DFT results

According to r²SCAN+rVV10, Si(110) with a full top-site H termination (one H per top Si atom) after adsorbing 4.8 HF per nm² (1.25 nm² cell) (remark: a rebuilt layer, which a real surface needn't reach; from a provisional projection) has an average ICOHP of the intact Si–Si back bonds before surface modification, for a lifted surface Si that binds 3 added F of -5.58 eV and an average ICOHP per intact back bond to Si on the modified surface (raised surface Si coordinated by 3 added F) of -6.20 eV.